PBEsol ΔSCF on r²SCAN+rVV10 geometries predicts that a C atom (bonded to 3 H and C; one of 2 alike) of intact adsorbed Ru(EtCp)2 on distorted cubic TaN(100) without adsorbates (adsorbed at a surface density of 0.65 × 10¹⁴ per cm²) (remark: not checked against measurements; the thin slab distorts; the surface is metastable, as it has a lower form; a lower magnetic state wasn't used; partly dissociated, with a bond stretched by over 18%; the slab is probably too thin, so it may be 0.4 eV off; a bond of the surface opens; the hole is probably overscreened in this small cell; a charge-transfer final state, so the main line may lie higher) has a core-level C 1s binding-energy shift (relative to C bonded to 3 H and C in gaseous Ru(EtCp)2, after adding the adsorbate-free surface's work function) of -0.98 eV. r²SCAN with semicore states gives an O atom (bonded to 2 Ga and 2 Zn at 1.85 to 2.24 Å) in amorphous Ga-Zn-O with Ga:Zn = 2:1 (defect-free quenched configuration #5) (remark: such values missed their lab check; a learned potential made the glass) a quadrupole coupling C_Q of ¹⁷O of 2.70 MHz.